Computed values

melt-quenched amorphous Al33.5Hf2.7Si2.7O61.1 by r2SCAN+rVV10 (remark: a learned potential made the glass; this method failed its lab check; its conductivities tend to be low) -> Allen-Feldman thermal conductivity at 100 K 0.490 W/mK, Allen-Feldman thermal conductivity at 150 K 0.795 W/mK, Allen-Feldman thermal conductivity at 200 K 1.04 W/mK, Allen-Feldman thermal conductivity at 250 K 1.22 W/mK, Allen-Feldman thermal conductivity at 400 K 1.52 W/mK, Allen-Feldman thermal conductivity at 500 K 1.62 W/mK
melt-quenched amorphous GeAsS (atomic ratio Ge:As:S = 38:32:30) by r2SCAN+rVV10 (remark: a learned potential made the glass; this method failed its lab check; its conductivities tend to be low) -> Allen-Feldman thermal conductivity at 600 K 0.241 W/mK